Computed values

As substituting for Si at the Σ7 (321)[-111] symmetric tilt grain boundary in diamond-cubic Si, substituting for Si 1.6 Å from the boundary plane, charge +1, one solute atom per 1.66 nm² | DFT-r2SCAN (remark: not checked against measurements; no finite-size charge correction) | solute segregation energy, referenced to a substitutional site in bulk Si (negative values favour segregation): -0.14 eV